Calculated properties

* monoclinic ordered In0.625Al0.375P0.875Sb0.125 (Pm), nitrogen substitutional on phosphorus (NP) (site 7 of 7), 1 of 14 replaced: WC (remark: doubtful: it includes the strain energy of another functional's geometry) substitution energy 0.77 eV
* orthorhombic La2STe2 (Cmc2_1), bismuth substitutional on tellurium (BiTe) (10-fold site), 1 of 12 replaced: rVV10 (remark: doubtful: it includes the strain energy of another functional's geometry) substitution energy 2.17 eV
* hexagonal Au3Ag2In3 (P6_3/mcm), cadmium substitutional on silver (CdAg), 1 of 8 replaced: hybrid DFT (HSE06) substitution energy -0.08 eV
* monoclinic Mo2ReS5Te (Cm), bismuth substitutional on tellurium (BiTe), 1 of 4 replaced: r²SCAN+D3(BJ) substitution energy -0.02 eV